MnAl30SiO48 [P1]; r2SCAN; V/N: 8.4 Å³/atom